r2SCAN+D3(BJ) gives copper(II) fluoride in Pbca, #61 (-0.5% uniaxial strain along [100]) a longest center-to-vertex distance in the F coordination polyhedron of 1.904 Å and an average transverse strain of 0.219 %. r2SCAN+D3(BJ) gives α-AuO2F6 (+4.5% biaxial strain in the (001) plane) a longest center-to-vertex distance in the F coordination polyhedron of 1.922 Å. r2SCAN predicts that K2TeOF4 in Cmcm (at 20 GPa) has a longest center-to-vertex distance in the F coordination polyhedron of 2.020 Å and a volume strain ε_V of -27.70 %. PBE gives Na5LiF6 in C2/m, #12 (-1.5% uniaxial strain along [100]) a longest center-to-vertex distance in the F coordination polyhedron of 2.378 Å and an average transverse strain of 0.386 %. PBE gives Fe4O3F5 in Amm2, #38 (-2.25% uniaxial strain along [010]) a longest center-to-vertex distance in the F coordination polyhedron of 2.180 Å and an average transverse strain of 0.497 %. rev-vdW-DF2 predicts that Cd2ZnF6 in Immm, #71 has a longest center-to-vertex distance in the F coordination polyhedron of 2.845 Å. PBEsol predicts that Nb2O2F3 in C2/c, #15 (+3% biaxial strain in the (001) plane) (remark: doubtful) has a longest center-to-vertex distance in the F coordination polyhedron of 2.130 Å. r2SCAN predicts that SbFeO2F2 in C2/c, #15 (-1% biaxial strain in the (100) plane) has a longest center-to-vertex distance in the F coordination polyhedron of 1.978 Å and a strain perpendicular to the (100) plane of 0.310 %. PBEsol gives Ga2HfZrP4F2 in Imm2 (at 2 GPa) a longest center-to-vertex distance in the F coordination polyhedron of 2.185 Å and a volume strain ε_V of -2.263 %. PBE gives Pb2Zr2N3F3 in Pmmm (at 5 GPa) a longest center-to-vertex distance in the F coordination polyhedron of 2.293 Å and a volume strain ε_V of -3.890 %. PBEsol predicts that Ti2NF2Cl in Pmmm, #47 (-2% uniaxial strain along [010]) has a longest center-to-vertex distance in the F coordination polyhedron of 1.928 Å and an average transverse strain of 0.217 %. PBEsol predicts that CdZnF4 in Cmmm (at 9 GPa) has a longest center-to-vertex distance in the F coordination polyhedron of 2.177 Å and a volume strain ε_V of -7.334 %.